First-principles data

| Formula | Space group | Case | Method | Remark | Result |
|---|---|---|---|---|---|
| gas-phase dissociative electron attachment e⁻ + HfF(NMe2)3 → HfF(NMe2)2 + NMe2⁻ | - | - | B2GP-PLYP-D3(BJ)//ωB97X-D3(BJ) | not checked against measurements | thermochemical threshold energy at 0 K 3.71 eV |
| Ru | P63/mmc | Y on Ru's site at the coherent twin boundary on (10-12) | RPBE on r2SCAN geometries | not checked against measurements; the reference site may not be converged | segregation energy (on the tighter site in the fault plane, negative if bound) 0.402 eV; segregation energy (on the lowest site near the fault, negative if bound) -1.414 eV |
| reaction Ni(acac)2* → Ni(CH3C(O)CC(CH3)O)(acac)* + H* on Al/Ni-terminated NiAl(110) precovered with 7.3 CH3 per nm² | - | 1.64 nm² cell, acac: acetylacetonate | rev-vdW-DF2 | this method missed its lab check on clean surfaces' barriers | activation barrier from the adsorbed reactant 2.14 eV; energy of the transition state relative to the gas-phase reactant 1.25 eV |
| bare amorphous HfO2 surface | - | reaction Hf(NMe2)4 → Hf(NMe2)3* + NMe2* (Hf(NMe2)4 = tetrakis(dimethylamido)hafnium), supercell area of 1.19 nm² | r2SCAN+rVV10 | this method missed its lab check on barriers; one patch of a glass that a learned potential made; other bonds change too | transition-state energy (relative to the separated reactants) -3.49 eV |
| Cl-loss channel forming Hf(SiCl3)Cl2⁻ in DEA to gaseous Hf(SiCl3)Cl3 | - | - | r2SCAN-D4//ωB97X-D3(BJ) | not checked against measurements | thermochemical threshold energy at 0 K 3.32 eV |
| Mn substituting for Al at the Σ3 (112)[1-10] symmetric tilt grain boundary in CsCl-type RuAl | - | 1.15 solute atoms per nm² | PBEsol + Landauer transport | the same calculation in r2SCAN missed its lab check on pure metals' clean boundaries; what a magnetic solute adds depends strongly on the functional; the functionals differ on the solute's moment; may not be converged | specific resistance of one spin channel alone (spin up) 1.60 fΩ m²; specific resistance of one spin channel alone (spin down) 1.37 fΩ m² |
| interstitial B at the Σ3 (112)[1-10] symmetric tilt grain boundary in fluorite CoSi2 | - | one solute atom per 1.04 nm² | RPBE | not checked against measurements; the fracture surfaces are metastable | Rice-Wang change in the work of separation per solute atom (negative if embrittling) (solute left where the cleavage finds it) -0.42 eV |
| monoclinic zirconium dioxide | P21/c | lithium-on-zirconium substitution (Li_Zr), net spin moment: 1 μB for charge 0, 0 μB for charge -1 | DD-r2SCAN | the host also self-traps holes; from an extrapolated curve; such barriers missed their lab check, and real ones can be far lower | classical capture barrier from the configuration-coordinate curves (hole capture at charge -1) 0.05 eV |
| gas-phase reaction [V(NEtMe)4]2 → 2 V(NEtMe)4 | - | - | ωB97M-V//PBE0-D3(BJ) | not checked against measurements; spin-contaminated; a ground state's spin is unsure; the dimer is a loose pair | dissociation enthalpy at 298 K 23.1 kJ/mol; Gibbs energy of reaction at 298 K and 1 bar -44 kJ/mol; Gibbs energy of reaction at 500 K and 1 bar -91 kJ/mol; Gibbs energy of reaction at 700 K and 1 bar -138 kJ/mol |
| Si(100)-(2×1):H with one H per dimer atom | - | (1-ethyl-1,4-cyclohexadiene)(ethylbenzene)ruthenium adsorbed, supercell area of 1.18 nm² | rev-vdW-DF2//r2SCAN+rVV10 | not checked against measurements | molecular adsorption energy (negative if bound) -0.62 eV |
| amorphous In-Ga-Zn oxide (In:Ga:Zn = 2:1:2) | - | Zn atom (neighbours O at 1.85, 1.91 and 2.10 Å; nearest metal Zn at 2.73 Å; 1.89 Å from the defect) at an O vacancy (charge +1; the missing O was bonded to 1 In and 3 Zn; nearest metals Zn at 1.6 Å, Zn at 1.9 Å, In at 2.5 Å, Zn at 3.2 Å and Zn at 3.5 Å) | HSE06 on r2SCAN geometries | a learned potential made the glass; this form is never the stable one in HSE06 | net s spin on the atom (in its PAW sphere) 0.037 electrons; net p spin on the atom (in its PAW sphere) 0.042 electrons; net d spin on the atom (in its PAW sphere) 0.013 electrons |
| Mo3Si | Pm-3n | Cu on Si's site | LAK + defect scattering theory | not checked against measurements | residual resistivity in the dilute limit 5.31 μΩ cm per at.% |
| the gas-phase reaction CH3CN → CH2CN + H | - | - | r2SCAN+rVV10//PBE0-D3(BJ) | - | reaction enthalpy at 298 K 374.8 kJ/mol |
| N on O's site in amorphous In-Ga-Zn oxide (In:Ga:Zn = 4:2:3) | - | at an O site originally bonded to In at 2.07 Å, In at 2.10 Å, In at 2.17 Å | DFT-HSE06 | a learned potential made the glass; not checked against measurements, and a related check on crystals missed; one site in one model | transition level above valence band (+1/-1) 1.74 eV |
| amorphous In-Ga-Zn oxide (In:Ga:Zn = 5:1:3) | - | H atom (neighbours Zn at 1.68 Å (which has 4 O), In at 1.74 Å (4 O); nearest O at 2.44 and 2.45 Å) at interstitial H (charge -1; as H on metal; nearest metals Zn at 1.7 Å, In at 1.7 Å, Zn at 2.5 Å, In at 3.1 Å and In at 3.3 Å) | DFT-r2SCAN | such values missed their lab check, which had only other elements; a learned potential made the glass; usually not the lowest form at this charge | quadrupole coupling C_Q of ²H 0.096 MHz; field-gradient asymmetry η 0.05 |
| gaseous AlMe2(O2CH) | - | name: (formato)dimethylaluminium | binary-encounter-Bethe (BEB) theory on Hartree-Fock orbitals with an ωB97M-V threshold | not checked against measurements | total electron-impact ionization cross section at 70 eV 12.6 Å²; total electron-impact ionization cross section at 100 eV 12.5 Å²; total electron-impact ionization cross section at 200 eV 10.1 Å²; total electron-impact ionization cross section at 500 eV 6.04 Å²; total electron-impact ionization cross section at 1000 eV 3.69 Å² |
| Mg-substituted polar orthorhombic HfO2 with Mg on 3.12% of cation sites and 1.56% of the O sites vacant to compensate it | - | biaxially strained (0%) (001) film, one Hf31MgO63 special quasi-random supercell, monodomain state, direction 1 the long axis and direction 3 the polar axis, with P measured from fluorite | DFT-PBEsol | not checked against measurements | elastic constant C44 85 GPa; elastic constant C55 84 GPa; elastic constant C66 122 GPa |
| amorphous indium gallium oxide with an atomic In:Ga ratio of 1:5 | - | In atom (neighbours O at 2.06, 2.11, 2.15, 2.17 and 2.29 Å; nearest metal Ga at 3.15 Å; 2.58 Å from the defect) at an O vacancy (charge +1; the missing O was bonded to 1 In and 2 Ga; nearest metals Ga at 1.5 Å, Ga at 2.5 Å, In at 2.6 Å, In at 3.4 Å and Ga at 3.6 Å) | LAK on r2SCAN geometries | not checked against measurements; a learned potential made the glass; the isotropic part lacks core polarization; this form is never the stable one in HSE06 | isotropic ¹¹⁵In hyperfine coupling 104 MHz; principal ¹¹⁵In hyperfine value (smallest in size) 99.0 MHz; principal ¹¹⁵In hyperfine value (middle in size) 100 MHz; principal ¹¹⁵In hyperfine value (largest in size) 113 MHz |
| reaction HMe-amd* → Me-amd* + H* on Ni/Si-terminated NiSi(111) | - | HMe-amd: N,N'-dimethylacetamidine, Me-amd: N,N'-dimethylacetamidinate | optB88-vdW//rev-vdW-DF2 | the same calculation in rev-vdW-DF2 missed its lab check | activation barrier from the adsorbed reactant 0.79 eV; energy of the transition state relative to the gas-phase reactant -1.69 eV |
| N incorporated interstitially just under the mixed Al–Sc termination of Al3Sc(111) | - | N coverage of 1.1 atoms/nm², most favorable site 2.15 to 4.3 Å beneath the surface | rev-vdW-DF2 | - | height of N above the clean surface's top atoms -3.69 Å; distance from N to the nearest Al 2.04 Å; distance from N to the nearest Sc 2.13 Å; Bader charge of N -2.50 e |
| gas-phase dissociative electron attachment e⁻ + Hf(MeCp)2Me(OMe) → Hf(MeCp)Me(OMe) + MeCp⁻ | - | - | ωB97M-V//ωB97X-D3(BJ) | not checked against measurements | thermochemical threshold energy at 0 K 2.54 eV |
| O-transfer step from adsorbed MoOBr3 to the Mo(110) surface, MoOBr3* → MoBr3* + O* | - | - | harmonic transition-state theory on optB88-vdW//rev-vdW-DF2 | the same calculation in rev-vdW-DF2 missed its lab check on barriers; a reactant or product has no intact minimum; further bonds break past the saddle | log10 of the forward rate constant in s⁻¹ (200 °C) 5.7; log10 of the forward rate constant in s⁻¹ (300 °C) 6.9; log10 of the forward rate constant in s⁻¹ (400 °C) 7.7 |
| a C dangling bond (backed by three Si, a C adatom over a second-layer C) with added H near the interface of SiO2 on the polar faces of 4H-SiC | - | 0.4 Å into the amorphous SiO2 from interface 1, the Si face, (0001), of 4H-SiC against SiO2 | HISS | one site in one model; a lower structure may be missing; the same calculation in HSE06 missed its lab check | passivation reaction energy (negative if exothermic) exchanging atoms with H2 molecules (Fermi level at mid-gap of 4H-SiC) -1.42 eV |
| isolated neutral Sb–Hg atom pair | - | pair energy minus the sum of the isolated-atom energies, lowest state found | scalar-relativistic PBE0 | not checked against measurements | interaction energy (1.5 Å apart) 40.07 eV; interaction energy (1.6 Å apart) 26.26 eV; interaction energy (1.8 Å apart) 11.21 eV; interaction energy (2 Å apart) 4.677 eV; interaction energy (2.2 Å apart) 1.918 eV; interaction energy (2.4 Å apart) 0.833 eV |
| polar orthorhombic (Pca21) Hf0.5Zr0.5O2 with Zn on 3.12% of the cation sites and compensating vacancies on 1.56% of the O sites | - | (111) film at -2% biaxial strain, one quasi-random Zr16Hf15ZnO63 cell, single domain, axis 1 the long one and 3 along the polarization as counted from fluorite | DFT-r2SCAN | not checked against measurements | piezoelectric constant d33,f of a clamped film (along its normal) -3.77 pm/V |
| cubic Y2O3 | Ia-3 | Ti on Y's site, on the 8a site with 6 O neighbours at a mean 2.28 Å | DFT-r2SCAN | the spin is unsure | unpaired electrons (charge +1) 0.0; unpaired electrons (charge 0) 1; unpaired electrons (charge -1) 2; local moment on the Ti atom (charge 0, in its PAW sphere) 0.88 μB; local moment on the Ti atom (charge -1, in its PAW sphere) 1.54 μB |
| initial complex of MoCl4 with SiH2Cl2 on the gas-phase ligand-exchange pathway to MoHCl3 + SiHCl3 | - | 2S+1 = 3 | ωB97X-D3(BJ) | - | Mo-Cl distance (bond that the reaction breaks) 2.25 Å; Mo-Cl Mayer bond order (bond that the reaction breaks) 1.03; Si-H distance (bond that the reaction breaks) 1.47 Å; Si-H Mayer bond order (bond that the reaction breaks) 0.95; Mo-H distance (bond that the reaction forms) 3.51 Å; Mo-H Mayer bond order (bond that the reaction forms) 0.00 |
| clean germanium (001) surface with a 2×1 reconstruction | - | reaction C2H4(g) → C2H4* (addition to dangling bonds; one C atom bonds to each site) at the two atoms of one dimer (bare Ge and bare Ge), surface supercell of 2.56 nm² | r2SCAN+rVV10 | - | zero-point correction to the activation barrier (from the adsorbed state) -0.02 eV; zero-point correction to the transition-state energy (relative to the separated reactants) 0.05 eV; zero-point correction to the adsorption energy before reaction 0.06 eV; zero-point correction to the reaction energy (from the separated reactants to the product) 0.09 eV |
| In-Ga-Zn oxide (amorphous, 5:1:6 metal atomic ratio) | - | In atom (bonded to 4 O; 2.84 Å from the defect) at interstitial H (charge +1; as a hydroxyl; nearest metals Zn at 2.5 Å, Zn at 2.6 Å, In at 2.6 Å, In at 2.6 Å and In at 2.8 Å) | DFT-r2SCAN | such values missed their lab check, which had only other elements; a learned potential made the glass; the sign means little, as η is near 1 | quadrupole coupling C_Q of ¹¹⁵In 186 MHz; field-gradient asymmetry η 0.98 |
| gas-phase dissociative ionization e⁻ + Hf(NMe2)(OMe) → Hf(NMe2)⁺ + OCH3 + 2 e⁻ | - | - | B2GP-PLYP-D3(BJ)//ωB97X-D3(BJ) | not checked against measurements | thermochemical threshold energy at 0 K 11.06 eV |
| gas-phase dissociative ionization e⁻ + Ti(NMe2)2(OH) → Ti(NMe2)2 + OH⁺ + 2 e⁻ | - | - | PBE0-D3(BJ)//ωB97X-D3(BJ) | not checked against measurements | thermochemical threshold energy at 0 K 18.06 eV |
| F-terminated Si0.5Ge0.5(100)-(2×1) surface with one F per dimer atom | - | etch step (*Si)2(*SiF)GeF + HF(g) → (*Si)2GeF2 + *SiHF (HF breaking the Ge-Si dimer bond), initial Ge site coordination: 1 F at 1.74 Å + 3 Si at 2.40/2.41/2.46 Å, A_cell = 1.22 nm² | rev-vdW-DF2//r2SCAN+rVV10 | not checked against measurements; one random arrangement of the alloy | adsorption energy before reaction (negative if bound) -0.35 eV; reaction energy (from the separated reactants to the product) -0.68 eV |